DFT results

With HSE06, we obtain for Ag3F2 [P63/mcm] an E_f of -0.84 eV atom⁻¹.